Task: estimate the ωB97M-V/SMD//B3LYP-D4 with no outer waters result for [Ru(C<sub>2</sub>O<sub>4</sub>)(H<sub>2</sub>O)<sub>4</sub>] in water (octahedral, singlet, ligand bound by 2 carboxyl O; ligand, in any protonation state: oxalate).
Answer: WBI_min(Ru–O_carboxyl) 0.36, max WBI(Ru–O_carboxyl) 0.37, lowest Ru–O(H2O) WBI 0.25 and WBI_max(Ru–OH₂) 0.28

Q: What does r2SCAN+rVV10 give for an unsupported ultrathin film of rutile-phase TiO<sub>2</sub> (P42/mnm) consisting of 6 cation planes parallel to (100) (2×2 lateral supercell (A = 54 Å²), top and bottom surfaces each carrying 3 HF) (remark: not checked against measurements)?
A: The average bond length of surface F bonded to 1 cation is 1.82 Å, the Bader charge averaged over surface F atoms with 1 cation–F bond is -0.66 e, the average bond length of 2-fold coordinated surface F is 2.00 Å, the average Bader charge of 2-fold coordinated surface F is -0.73 e, the average bond length of 2-fold coordinated surface O is 1.83 Å and the average Bader charge of 2-fold coordinated surface O is -1.03 e.

Task: estimate the r2SCAN ΔSCF on r2SCAN+rVV10 geometries result for a C atom (in C5H9O2; bonded to H, O and 2 C) of reacted acetylacetone (enol) (turned into C5H9O2 (with H from the slab, on Si)) on H–Si(110) (one Si–H bond per top-layer atom) (surface coverage 0.80 nm⁻²) (remark: other products may be lower).
Answer: C 1s core-level binding energy (CLBE, from the surface's pre-adsorption vacuum level, aligned to one measured peak) 291.12 eV

Q: What does rev-vdW-DF2 give for Ir(111) with adsorbed HCl and no other surface species or termination layer (coverage 0.98 per nm², reacted: split into Cl (on Ir) and H (on Ir), 1 Cl-H bond opened) (remark: the same calculation in r2SCAN+rVV10 missed its lab check; other products may be lower)?
A: The energy change on reactive adsorption of the gas-phase molecule (negative if exothermic) is -1.29 eV.

Q: What does HSE06 on r2SCAN geometries give for an O atom (bonded to 1 Ga and 2 Zn; to 2 Ga and 1 Zn without the defect; 3.40 Å from the defect) at an O vacancy (charge +2; the missing O was bonded to 1 Ga and 3 Zn; nearest metals Ga at 2.1 Å, Zn at 2.2 Å, Zn at 2.2 Å, Zn at 2.2 Å and Ga at 3.0 Å) in amorphous Ga-Zn-O with Ga:Zn = 1:1 (remark: such values missed their lab check; a learned potential made the glass; includes a lasting rearrangement of the glass)?
A: The ¹⁷O quadrupolar coupling constant C_Q is 4.74 MHz.

Q: What does r2SCAN with semicore states give for an In atom (bonded to 5 O at 2.08 to 2.19 Å) (the higher in coupling of 2 such) in amorphous In-Ga-Zn oxide (In:Ga:Zn = 2:1:1) (defect-free, quenched sample 1) (remark: such values missed their lab check, which had only other elements; a learned potential made the glass)?
A: The indium-115 quadrupolar coupling C_Q is -156 MHz.

Task: estimate the HSE06 on r2SCAN geometries result for an In atom (bonded to 5 O at 2.10 to 2.29 Å) in amorphous In-Ga-Zn oxide (In:Ga:Zn = 4:1:1) (defect-free, quenched sample 4) (remark: such values missed their lab check, which had only other elements; a learned potential made the glass).
Answer: indium-115 quadrupolar coupling C_Q 235 MHz

Task: estimate the ωB97X-D3(BJ) result for gaseous Zr(OEt)3⁻ (singlet, anion of: triethoxozirconium).
Answer: center-to-ligand Zr-O separation 1.958 Å, smallest O–Zr–O bond angle 119 degrees and largest angle subtended at Zr by two O atoms 121 degrees

Task: estimate the GGA-PBEsol result for an SnS-type monolayer of SnS (at +2% biaxial strain, relaxed from a polar start) (remark: not checked against measurements).
Answer: VBM energy with the top-side vacuum level set to zero -4.644 eV and CBM vs. vacuum (top surface) -3.338 eV

Q: What does GGA-PBEsol give for SrIrP (P213) (r2SCAN structure)?
A: The ρ₀λ product (constant mean free path approximation) is 38.5 ×10⁻¹⁶ Ω m².

Task: estimate the PBE0-D3(BJ)//ωB97X-D3(BJ) result for the gas-phase dissociative ionization e⁻ + PMe2(NHtBu) → PMe(NHtBu) + CH3⁺ + 2 e⁻ (remark: not checked against measurements).
Answer: reaction threshold energy from thermochemistry at 0 K 12.84 eV

Task: estimate the RPBE ΔSCF on r2SCAN+rVV10 geometries result for an O atom (in CH3O; bonded to C, and to 3 Mo of the surface) of reacted MeOH (split into CH3O (on Mo) and H (on Mo)) on Mo(110) (clean surface) (surface coverage 0.89 nm⁻²) (remark: other products may be lower).
Answer: BE(O 1s) relative to the Fermi edge with single-line experimental calibration 532.23 eV